| Formula | Symmetry | Case | Method | Remark | Result |
|---|---|---|---|---|---|
| MoRhCu$_4$ | #216 | - | HISS | - | DOS near E$_F$ (about ±0.2 eV) 0.503 states/eV per atom |
| WMoRu$_2$ | #123 | - | SOGGA | - | DOS near E$_F$ (about ±0.2 eV) 0.999 states/eV per atom; Fermi-surface average of v$_F$ 5.284 10⁵ m/s; modulus of rigidity (Hill average) 135.3 GPa; Young's modulus E in the Hill approximation 356.4 GPa; elastic constant C$_{11}$ 558.9 GPa; elastic constant C$_{12}$ 141.9 GPa |
| Ti$_2$Se | #194 | on the lattice of Ti2S | TM | - | DOS near E$_F$ (about ±0.2 eV) 0.518 states/eV per atom |
| Sr2PtZnN | P4/mmm | - | vdW-DF3-opt2 | - | DOS near E$_F$ (about ±0.2 eV) 0.645 states/eV per atom |
| Hf$_2$ZrAl | #123 | - | DFT (PBEsol) | - | DOS near E$_F$ (about ±0.2 eV) 0.731 states/eV per atom; Fermi-surface average of v$_F$ 2.996 10⁵ m/s; modulus of rigidity (Hill average) 65.36 GPa; Young's modulus E in the Hill approximation 164.4 GPa; elastic constant C$_{11}$ 171.2 GPa; elastic constant C$_{12}$ 87.26 GPa |
| YCuSi | #187 | - | r2SCAN meta-GGA | doubtful: it relaxed to a cell whose proportions differ from the given one's by over 8% | DOS near E$_F$ (about ±0.2 eV) 0.517 states/eV per atom; Fermi-surface average of v$_F$ 4.666 10⁵ m/s; direction-averaged Drude plasma frequency 4.309 eV; Drude ħω_p (ab-plane component) 4.620 eV; ω$_p$ ∥ c 3.606 eV; orientationally averaged ρλ figure of merit 14.72 10⁻¹⁶ Ω m² |
| HfPtSe$_3$Te | #156 | +1.5% biaxial strain in the (0001) plane | optB88-vdW | - | DOS near E$_F$ (about ±0.2 eV) 0.134 states/eV per atom; E$_{strain}$ 4.716 meV/atom; mean in-plane stress (negative in compression) 1.935 GPa |
| Ta$_2$Ni$_2$Ga | #65 | - | HSE06 hybrid DFT | - | DOS near E$_F$ (about ±0.2 eV) 0.455 states/eV per atom |
| TiTaGaC | P-3m1 | +3% biaxial strain in the (0001) plane, other dimensions held | r2SCAN+SOC | - | DOS near E$_F$ (about ±0.2 eV) 0.328 states/eV per atom; E$_{strain}$ 31.26 meV/atom; mean in-plane stress (negative in compression) 11.25 GPa |
| La2Cu2GeZn | P-6m2 | - | vdW-DF | - | DOS near E$_F$ (about ±0.2 eV) 0.912 states/eV per atom |
| MnGaSn | #107 | - | r2SCAN+SOC | not the ground state | DOS near E$_F$ (about ±0.2 eV) 0.717 states/eV per atom; maximum spin magnetic moment on a single atom 2.934 Bohr magnetons; largest magnitude of the atomic orbital moment μ$_L$ 0.028 Bohr magnetons |
| WAlS4 | Cmmm | - | HSE06 hybrid DFT | - | DOS near E$_F$ (about ±0.2 eV) 0.434 states/eV per atom |
| LaCuSb | #187 | on the lattice of LaPtSb | HSE06 hybrid DFT | - | DOS near E$_F$ (about ±0.2 eV) 0.662 states/eV per atom; Fermi-surface average of v$_F$ 3.896 10⁵ m/s |
| NiTe2 | Pnnm | - | OFR2 | - | DOS near E$_F$ (about ±0.2 eV) 0.615 states/eV per atom |
| Hg$_5$S$_4$Se | #139 | - | r2SCAN meta-GGA | - | DOS near E$_F$ (about ±0.2 eV) 0.411 states/eV per atom |
| ScCuSn | #186 | - | HSE06 hybrid DFT | - | DOS near E$_F$ (about ±0.2 eV) 0.128 states/eV per atom |